With r2SCAN+rVV10//rev-vdW-DF2, we obtain for RuOF* → RuF* + O* on Ru(0001) precovered with 3.9 O/nm² (1.02 nm² cell) (remark: this method puts whole depositions too far uphill) a reaction energy for separately adsorbed reactants and products of -0.26 eV.
Calculations on an O-on-N substitution adjacent to a C-on-Si substitution (O_N–C_Si) in beta-Si3N4 (charge 0, spin 1/2, on the N site with 3 Si at a mean 1.73 Å, about Cs symmetry, nucleus: Si with 4 N at 1.72 to 1.77 Å, 2.79 Å from the atom with the most spin, mean of 2 alike) with DD-PBE0 on HSE06 geometries yield a spin-up minus spin-down electron count in the atom's Voronoi cell of 0.013 electrons.
With PBE0-D3(BJ) on r2SCAN+rVV10 geometries, we obtain for the reaction Hf-N + HF → Hf-F + H-N of one molecule with one Hf-N bond in Hf2Si2O5N2 (amorphous) (at one 2.33 Å bond picked for a low transition state, with the attacked Hf bonded to 3 N and 2 O, and the leaving N to 2 Si and 2 Hf at angles of 85°, 87° and 141° to the bond) (remark: a learned potential made the glass) a calculated zone-centre energy gap of the cell prior to the molecule's arrival of 4.85 eV.
With RPBE//rev-vdW-DF2, we obtain for the CFCOH/Rh(211) adsorption system (remark: the same calculation in rev-vdW-DF2 missed its lab check) an energy of adsorption (negative = exothermic) of -3.60 eV and a reaction energy of formation from gaseous H2O, CH4, HF and H2 of 3.78 eV.
With HSE06, we obtain for vanadium (V, which isn't a vacancy) on Zr's site in monoclinic ZrO2 (P21/c) (remark: this method missed its lab check on levels) a ZPL energy for electron capture by the 0 charge state of 2.79 eV, a relaxation energy for electron capture in charge state 0 of 1.27 eV, an average phonon energy for electron capture in charge state 0 of 79 meV, a Huang–Rhys factor (lower bound) for electron capture in the 0 charge state of 16.1, a classical energy barrier to non-radiative electron capture by the defect in charge state 0 of 0.45 eV and an emission peak energy for radiative electron capture in charge state 0 of 1.52 eV.
Calculations on the ligand redistribution SiH2I2(g) + Al(C2H5)3(g) → SiHI2CH2CH3(g) + AlH(C2H5)2(g) with ωB97M-V//ωB97X-D3(BJ) yield an Eckart transmission coefficient for the highest-energy transition state at 100 °C of 1, an Eckart transmission coefficient for the highest-energy transition state at 200 °C of 1, an Eckart transmission coefficient for the highest-energy transition state at 300 °C of 1 and an Eckart transmission coefficient for the highest-energy transition state at 400 °C of 1.
With r2SCAN, we obtain for an O atom (bonded to 1 In and 3 Zn; 3.04 Å from the defect) at an O vacancy (charge 0; the missing O was bonded to 1 In and 3 Zn; nearest metals In at 1.5 Å, Zn at 1.8 Å, Zn at 1.9 Å, Zn at 2.6 Å and Zn at 3.0 Å) in amorphous oxide with a metal composition of In:Ga:Zn = 5:1:6 (remark: such values missed their lab check; a learned potential made the glass) an oxygen-17 quadrupolar coupling C_Q of -3.55 MHz and an electric-field-gradient (EFG) asymmetry η of 0.34.
Calculations on an O atom (neighbours In at 2.04 Å (which has 4 O), In at 2.11 Å (6 O), In at 2.15 Å (5 O); 3.33 Å from the defect) at an O vacancy (charge +1; the missing O was bonded to 4 In; nearest metals In at 2.0 Å, In at 2.3 Å, In at 2.6 Å, In at 3.4 Å and In at 3.9 Å) in amorphous In-Ga-O with In:Ga = 3:1 with r2SCAN (remark: not checked against measurements; a learned potential made the glass; it may ionize in a larger cell; this form is never the stable one in HSE06) yield an A_iso(¹⁷O) of -36.1 MHz, a ¹⁷O HFC tensor principal value of least magnitude of -26.3 MHz, an oxygen-17 principal hyperfine parameter A of intermediate magnitude of -26.7 MHz and a principal ¹⁷O hyperfine coupling constant of largest magnitude of -55.3 MHz.
Calculations on the dissociation of aqueous [Ta(C6H6O7)(OH)3(H2O)] into [Ta(C6H5O7)(OH)3]⁻, H⁺ and H2O (ligand, in any protonation state: citrate) with ωB97M-V/SMD//B3LYP-D4 with 12 explicit outer waters (remark: this method missed its lab check; the method's mean absolute error on like measurements is 1.6 log units) yield an acid dissociation exponent at 25 °C of -1.9 and a ΔG°_rxn(25 °C) of -11.1 kJ/mol.
With LDA on r2SCAN+rVV10 geometries, we obtain for an unsupported (112) nanosheet comprising 8 cationic layers of t-HfO2 (P42/nmc) (indexed on a 3.6 × 3.6 × 5.2 Å cell, at +1.5% biaxial strain, bare) (remark: not checked against measurements; it may have no barrier to the lower form; only metastable) a surface energy per unit area (mean of both faces, relative to the equally strained crystal) of 1.9 J m-2, a formation energy from unstrained monoclinic (P21/c) bulk of 690.6 meV per cation and an absolute difference in E_vac between the top and bottom surfaces of 0.74 eV.
Calculations on the first transition state in the aqueous cleavage of the Si-Si bond of Si(SiH3)F2-SiH3 (a cluster model of silicon) by OH⁻ with N(CH3)4⁺ (3 further explicit waters, etchant at 1 mol/L, its parts already together, associative path; at this point: Si-O forms and 2 H transfers) with ωB97M-V/SMD//B3LYP-D4 yield a Wiberg bond order (WBO) of the silicon–silicon bond to the leaving group of 0.94, an IAO net charge q(Si) of the central atom of 1.15 e, an IAO partial charge of the leaving silicon atom of 0.33 e and a Wiberg bond index of the forming Si–O bond of 0.21.
Calculations on a single cobalt adatom at an A-type step, with its square microfacet, on Al(111) with transition-state theory on r2SCAN+rVV10 (remark: this method missed its lab check on barriers; the adatom is metastable, as it's lower once it enters or rearranges the surface) yield a hop frequency per pathway for crossing the descending step at 25 °C of 400 s⁻¹, a hop frequency per pathway for crossing the descending step at 100 °C of 39000 s⁻¹, a hop frequency per pathway for crossing the descending step at 250 °C of 7.3e+06 s⁻¹ and a hop frequency per pathway for crossing the descending step at 400 °C of 1.3e+08 s⁻¹.
Calculations on the band of the bend of CH bonded to C and Si (the 3rd highest in wavenumber of 3 such; one mode per cell) at the reacting site after the step C2H2(g) → C2H2* (at the two atoms of one dimer (bare Si and bare Si)) on otherwise H-covered Si(001)-2×1 (2.4 nm² cell) with PBEsol (remark: not checked against measurements; the product may have lower forms) yield a surface-normal component of the infrared intensity per cell of 0.2 km/mol.
Calculations on the reaction Co(acac)3(g) + Al(CH3)3(g) → CoAl(s) + 4 CH3CCH(g) + 6 CO(g) + 7 H2(g) (acac: acetylacetonate) with RPBE//rev-vdW-DF2 (remark: this method missed its lab check, putting depositions too far uphill) yield a reaction energy from total electronic energies of 13.81 eV, a ΔG at 200 °C with each gas at 1 bar of 1.37 eV, a ΔG at 300 °C with each gas at 1 bar of -0.79 eV and a ΔG at 400 °C with each gas at 1 bar of -2.95 eV.
Calculations on wurtzite-type GaN with zinc substituted on 16.7% and germanium on 16.7% of the cation sites (stress-free, one quasi-random Ga32Zn8Ge8N48 cell, single domain) with r2SCAN (remark: not checked against measurements) yield a C11 of 340 GPa, a C12 of 127 GPa, a C13 of 93 GPa, a C33 of 376 GPa and a C44 of 91 GPa.
Calculations on a Zn-on-Cu substitution (Zn_Cu) in Cu2O (Pn-3m, #224) (charge +1, atom: O with 1 Zn at 1.85 Å and 3 Cu at 1.85 Å, 1.9 Å from the defect) with PBEsol ΔSCF on r2SCAN geometries (remark: such values missed their lab check; less sure, as charge may have moved towards the hole) yield an O 1s core-level binding energy shift from the defect-free crystal of 0.74 eV.
Calculations on polar orthorhombic (Pca21) HfO2 with 12.5% Si on the cation sites, the dopants filling adjacent cation planes in turn, normal to the a axis (stress-free, Hf28Si4O64 cell, uniform polarization reversal with the polar and spacer layers swapping roles) with r2SCAN+rVV10 yield an average anion displacement during polarization switching, measured against the cations of 0.387 Å and a path-averaged Z* per anion of -1.92 e.
Calculations on the 8-formula-unit BaTiO3 perovskite supercell with 7 Zr substituted for Ti (one quasi-random cell, stress-free, space group P1) with PBEsol (remark: not checked against measurements) yield a lowest Γ-point optical phonon frequency (40-atom cell, no LO-TO splitting) of 29 cm-1 and a maximum optical phonon frequency at Γ (40-atom cell, LO–TO splitting neglected) of 799 cm-1.
Calculations on the Si-terminated ZrSi2(021) surface with an adsorbed SiF layer (lattice constants c < a < b) (0.92 nm² cell) with RPBE//rev-vdW-DF2 (remark: not checked against measurements) yield an E_f/adsorbate (mean) at 1.1 per nm², gas references HF, SiH4 and H2 of -1.58 eV, an E_f/adsorbate (mean) at 4.4 per nm², gas references HF, SiH4 and H2 of -1.10 eV, an E_f/adsorbate (mean) at 6.6 per nm², gas references HF, SiH4 and H2 of -0.98 eV, an E_f/adsorbate (mean) at 8.7 per nm², gas references HF, SiH4 and H2 of -0.89 eV, an E_f/adsorbate (mean) at 10.9 per nm², gas references HF, SiH4 and H2 of -0.79 eV and an E_f/adsorbate (mean) at 14.2 per nm², gas references HF, SiH4 and H2 of -0.46 eV.
With r2SCAN, we obtain for a Cu interstitial adjacent to a N-on-O substitution (Cu_i–N_O) in α-quartz SiO2 (charge 0) (remark: such values missed their lab check) a ΔE_B(O 1s) relative to the perfect crystal (initial state, mean of 2 atoms 2.6 Å from the defect centre) of -0.26 eV, an initial-state ΔBE(O 1s) vs. defect-free crystal (single atom at r = 2.8 Å from defect center) of 1.36 eV, an initial-state ΔBE(O 1s) vs. defect-free crystal (single atom at r = 3.0 Å from defect center) of -0.36 eV, an O 1s BE shift vs. the defect-free crystal in the initial-state approximation (single atom 3.1 Å from the defect centre, 3rd highest in value of 3 environments at this distance) of -0.44 eV, an O 1s BE shift vs. defect-free bulk in the initial-state approximation (single atom 3.1 Å from the defect centre, 2nd highest in value of 3 environments at this distance) of 0.33 eV and an initial-state ΔE_B(O 1s), defective minus perfect crystal, for a single atom 3.1 Å from the defect centre (highest signed value of 3 site types there) of 0.42 eV.
Calculations on the gas-phase dissociative electron attachment e⁻ + HfF3(NMe2) → HfF3 + NMe2⁻ with r2SCAN-D4//ωB97X-D3(BJ) (remark: not checked against measurements) yield a 0 K thermochemical threshold energy of 3.50 eV.
Calculations on Sr on Ga's site in wurtzite GaN (P63mc) (in its lowest form at each charge) with HSE06 (remark: not checked against measurements) yield a (+/0) thermodynamic transition level above the valence band edge of 0.27 eV, a shift per unit pressure of the (+1/0) defect level measured from the valence band edge, E_T − E_V of -6 meV/GPa and a rate of change with pressure of E_C − E_T for the (+1/0) level of 44 meV/GPa.
Calculations on an O atom (neighbours Zn at 1.93 Å (which has 3 O), In at 2.09 Å (4 O), In at 2.09 Å (5 O); 2.86 Å from the defect) at an O vacancy holding one H (charge +1; as H on metal; the missing O was bonded to 2 In, 1 Ga and 1 Zn; nearest metals Zn at 2.1 Å, Ga at 2.2 Å, In at 2.6 Å, In at 2.7 Å and Ga at 3.3 Å) in InGaZnO4 (amorphous, low density, 4.75 g/cm³) with HSE06 ΔSCF on r2SCAN geometries (remark: not checked against measurements; a learned potential made the glass; without the cell's charged background, about 0.2 eV higher per unit of positive charge) yield an O 1s core-level binding energy shift relative to the O average in the defect-free film of 0.61 eV.
With ωB97M-V//ωB97X-D3(BJ), we obtain for the gas-phase dissociation HfI(NMe2)2⁺ → Hf(NMe2)2⁺ + I (remark: not checked against measurements) a D(0 K) of 3.52 eV.